First-principles data

PBE+rVV10L run on tantalum carbide (Ta4C3) in R3m finished: density of states within about 0.4 eV of the Fermi level = 0.299 states/eV per atom
DFT (PBE) run on Pt2B in P63/mmc, Ir substituting for Pt, 6.25% Ir finished: density of states within about 0.4 eV of the Fermi level = 0.513 states/eV per atom
DFT (PBEsol) run on ordered Ba0.5Sr0.5NbO3 in Cmmm, neutral interstitial H, simulation box of 30 atoms finished: density of states within about 0.4 eV of the Fermi level = 0.228 states/eV per atom
DFT (PBEsol) run on ordered SnSi1.5Ge0.5C2 in Cm finished: density of states within about 0.4 eV of the Fermi level = 0.113 states/eV per atom
rSCAN run on lanthanum iridium silicide (LaIrSi3) in I4mm, neutral Ir vacancy, simulation box of 25 atoms finished: density of states within about 0.4 eV of the Fermi level = 0.322 states/eV per atom
DFT (PBEsol) run on hafnium niobium carbide (Hf4NbC5) in I4/mmm, O incorporated on the C sublattice (next to 5 Hf and 1 Nb), 20% O doping finished: density of states within about 0.4 eV of the Fermi level = 0.249 states/eV per atom
DFT (LDA) run on yttrium boride (YB6) in Pm-3m, neutral B self-interstitial, simulation box of 28 atoms finished: density of states within about 0.4 eV of the Fermi level = 0.102 states/eV per atom
AM05 run on D019 ZrNi3, Hf incorporated on the Zr sublattice, 16.7% Hf doping finished: density of states within about 0.4 eV of the Fermi level = 0.353 states/eV per atom